Simulation summary

## AlH(CH3)2I adsorbed on Al/Cu-terminated η2-CuAl(001) (axes b < c < a)
rev-vdW-DF2 results
minimum bond length from adsorbed-species hydrogen to surface aluminum: 1.68 angstrom
minimum bond length from adsorbed-species iodine to surface aluminum: 2.79 angstrom
d_Al–C of the adsorbed species: 1.96 angstrom
d_Al–H of the adsorbed species: 1.70 angstrom
d_Al–I of the adsorbed species: 2.71 angstrom

## AlH(CH3)2 adsorbate on the Al termination of Al3Ta(110) with an existing CH3O adlayer (8.6 CH3O nm⁻²), surface cell area 1.4 nm²
rev-vdW-DF2 results
remark: the surface itself rearranges; the layer rearranges into a higher form than its reference, and a lower one may exist; an adsorbed state may be short-lived; the layer has a lower arrangement that the search missed
minimum bond length from adsorbed-species hydrogen to surface aluminum: 1.85 angstrom
d_max(Al-C) within the adsorbate: 1.99 angstrom
d_Al–H of the adsorbed species: 1.66 angstrom